Simulation summary

| compound | symmetry | case | theory | remark | result |
|---|---|---|---|---|---|
| WSi2 | I4/mmm | dissolved Ga, rich limits set by the pure elements or spontaneous vacancies, ignoring other compounds | optB86b-vdW on r²SCAN geometries | the same calculation in r2SCAN missed its lab check; may not be converged with the cell's size; this route is in doubt | equilibrium activation energy of diffusion by Si vacancies, from its most stable site (W-rich) 2.24 eV; equilibrium activation energy of diffusion by Si vacancies, from its most stable site (Si-rich) 2.71 eV |
| NiSi$_{2}$ | Fm$\bar{3}$m | Ir dissolved, rich limits set by the pure elements or spontaneous vacancies, ignoring other compounds | PBEsol on r²SCAN geometries | the same calculation in r2SCAN missed its lab check; may not be converged with the cell's size; this route is in doubt | equilibrium activation energy of diffusion by Si vacancies, from its most stable site (Ni-rich) 1.63 eV; equilibrium activation energy of diffusion by Si vacancies, from its most stable site (Si-rich) 3.69 eV |
| CoSi$_{2}$ | Fm$\bar{3}$m | In dissolved, rich limits set by the pure elements or spontaneous vacancies, ignoring other compounds | RPBE on r²SCAN geometries | the same calculation in r2SCAN missed its lab check; may not be converged with the cell's size; this route is in doubt | equilibrium activation energy of diffusion by Si vacancies, from its most stable site (Co-rich) 2.35 eV; equilibrium activation energy of diffusion by Si vacancies, from its most stable site (Si-rich) 2.97 eV |
| RhSi | Pnma | dissolved Li, rich limits set by the pure elements or spontaneous vacancies, ignoring other compounds | optB86b-vdW on r²SCAN geometries | the same calculation in r2SCAN missed its lab check | equilibrium activation energy of diffusion by Si vacancies, from its most stable site (Rh-rich) 2.02 eV; equilibrium activation energy of diffusion by Si vacancies, from its most stable site (Si-rich) 5.24 eV |